Task: estimate the r2SCAN+U result for CaCu3Cr2Sb2O12 [Pn-3].
Answer: nearest-neighbour bond length d(Cu–O) 1.97 angstrom, nearest-neighbour bond length d(Sb–O) 1.98 angstrom, nearest-neighbour bond length d(Cr–O) 1.99 angstrom and nearest-neighbour bond length d(Ca–O) 2.62 angstrom

Q: What does DFT-r2SCAN give for Ti2CuAg [P4mm]?
A: The shear modulus is 59.6 GPa, the modulus of elasticity is 156 GPa, the Poisson's ratio σ is 0.31, the mass density is 7.17 g/cc, the B is 135 GPa and the universal anisotropy index (5G_V/GR + KV/KR − 6) is 1.1.